Formula & Space group & System & Theory & Mean nearest-neighbour (NN) spacing [Å] & Separation of the film's two opposite outermost atomic planes [Å] & Smallest interatomic separation [Å] \\
\hline
tetragonal intermetallic MgRh$_3$In$_2$ (110) surface & No. 123 & 9.0 Å thick film & DFT (r2SCAN) & 2.696 & 7.062 & 2.651 \\